Calculations on LiMnF₄ (P2₁/c) with HSE06 yield a V/N of 11 Å³ per atom.

Calculations on WMoN₄ (P6₃/mmc) with r²SCAN yield a volumetric mass density of 9.75 g/cc, an E_coh of 5.67 eV/atom and a N(E_F) of 0.13 per eV per atom.